Calculated properties

Within DFT-PBEsol, HfPdIn$_{2}$ (P4/mmm, no. 123) is found to have a resistivity ρ at 300 K of 14.0 μΩ cm. PtCd2 (Cmcm) (on the lattice of PtAg2) was studied in DFT-PBEsol, where its resistivity ρ at 300 K equals 4.6 μΩ cm. Y2RhGa3 (Cm) was studied in DFT-PBEsol, where its resistivity ρ at 300 K equals 46.2 μΩ cm. CaTiCu$_{2}$Ge (I$\bar{4}$m2, no. 119) (on the lattice of CaTiIr2Ge) was studied in DFT-r2SCAN (remark: doubtful), where its resistivity ρ at 300 K equals 124.6 μΩ cm. La$_{2}$Y$_{2}$Sn$_{2}$O (I4/mmm, no. 139) was studied in DFT-PBEsol, where its resistivity ρ at 300 K equals 109.5 μΩ cm. Within DFT-r2SCAN, Ta2ZrMoP4 (P3m1) (remark: doubtful) is found to have a resistivity ρ at 300 K of 55.2 μΩ cm. Nb3Ti2Mo4 (P-3m1) (on the lattice of Nb3W2Mo4) was studied in DFT-r2SCAN, where its resistivity ρ at 300 K equals 37.6 μΩ cm. Within DFT-r2SCAN, YTiP2 (R-3m) is found to have a resistivity ρ at 300 K of 30.7 μΩ cm.